reaction Rh(EtCp)(chd)* → Rh(EtCp)* + chd* on Rh(111) precovered with 10.2 H per nm², 1.57 nm² cell, chd: 1,3-cyclohexadiene by RPBE//rev-vdW-DF2 (remark: DFT didn't follow the whole path; it binds differently on the clean surface) -> ΔEa,app (covered − clean), with gas-phase reference states 0.82 eV
the reaction HI* → H* + I* on Mo(110) precovered with 1.7 C6H6 per nm², 1.75 nm² cell by RPBE//rev-vdW-DF2 (remark: the clean surface was searched harder than the layer; the clean surface's cell may differ in width; the clean surface's value is doubtful) -> ΔEa,app (covered − clean), with gas-phase reference states 0.12 eV
IrF6* dissociation to IrF5* + F* on CH3/Ir(211) with 6.4 CH3 species/nm², simulation cell of 1.09 nm² in the surface plane by r2SCAN+rVV10//rev-vdW-DF2 (remark: the same calculation in rev-vdW-DF2 missed its lab check on clean surfaces' barriers; it binds differently on the clean surface) -> ΔEa,app (covered − clean), with gas-phase reference states 0.79 eV
elementary step Si2Cl6* → SiCl2SiCl3* + Cl* on the Si-terminated (10-12) surface of NbSi2 at a preadsorbed Si coverage of 13.7 nm⁻², simulation cell of 1.53 nm² in the surface plane by RPBE//rev-vdW-DF2 (remark: the layer has a lower arrangement that the search missed; it binds differently on the clean surface) -> ΔEa,app (covered − clean), with gas-phase reference states -0.21 eV
reaction Al(N(CH3)2)3* → Al(N(CH3)2)2* + N(CH3)2* on Al/Ni-terminated NiAl(110) precovered with 4.3 N(CH3)2 per nm², simulation cell of 1.64 nm² in the surface plane by RPBE//rev-vdW-DF2 (remark: the barrier may be far too high, as the path may not begin at the reactant's lowest pose; the saddle has no imaginary mode on a rigid slab; the layer rearranges into a higher form than its reference, and a lower one may exist; the search may have missed a lower arrangement of the layer; it binds differently on the clean surface) -> ΔEa,app (covered − clean), with gas-phase reference states 6.03 eV
surface Ni(PF3)4 splitting into Ni(PF3)3 and PF3, all adsorbed, on Ni/Si-terminated NiSi(111) precovered with 5.2 Cl per nm², simulation cell of 1.54 nm² in the surface plane by optB88-vdW//rev-vdW-DF2 (remark: the same calculation in rev-vdW-DF2 missed its lab check on clean surfaces' barriers; the barrier may be too high, as the path starts above the reactants' lowest state; the layer rearranges into a higher form than its reference, and a lower one may exist; the search may have missed a lower arrangement of the layer; the clean surface was searched harder than the layer) -> ΔEa,app (covered − clean), with gas-phase reference states 0.59 eV
H transfer to the surface (SiH3Cl* → SiH2Cl* + H*) on the Si-terminated CoSi2(111) slab with a preadsorbed Co layer of 5.4 atoms nm⁻², simulation cell of 1.12 nm² in the surface plane by r2SCAN+rVV10//rev-vdW-DF2 (remark: the same calculation in rev-vdW-DF2 missed its lab check on clean surfaces' barriers; may include the slab's own magnetism; it binds differently on the clean surface; DFT didn't follow the whole path; the clean surface's value is doubtful) -> ΔEa,app (covered − clean), with gas-phase reference states -2.35 eV
Si3H8* → SiH3SiH2* + SiH3* on C54-TiSi2(111) (Si-terminated) with 3.7 N(CH3)2/nm² preadsorbed, simulation cell of 1.36 nm² in the surface plane by rev-vdW-DF2 (remark: this method missed its lab check on clean surfaces' barriers; the layer rearranges into a higher form than its reference, and a lower one may exist; a lower path, on which other bonds change too, may exist; it binds differently on the clean surface) -> ΔEa,app (covered − clean), with gas-phase reference states 1.38 eV